Co8Ni23Pd (space group P4/mmm) by r²SCAN (remark: the magnetic order is undecided) -> largest site-resolved magnetic moment 2.04 Bohr magnetons, magnetisation μ0M 1.11 T, modulus of the electron spin polarization P(EF) 69 %, energy by which FM order is favored over the best competing order 39 meV per magnetic atom
Sc2InS4 (space group Fd-3m), neutral S vacancy by r²SCAN -> change in net magnetic moment per vacancy 0.00 Bohr magnetons
Y2ZnSe4 spinel by the study of doping limits (r2SCAN+rVV10, against HSE06's band edges) -> n-type doping limit below the CBM -1.00 eV, EF − EV at the p-type doping limit 0.26 eV, higher of the two doping limits, each measured into the gap from its band edge 0.26 eV
ZnAlAsSe (space group Pmn2_1) by DD-r2SCANH with spin-orbit coupling -> calculated band gap 2.76 eV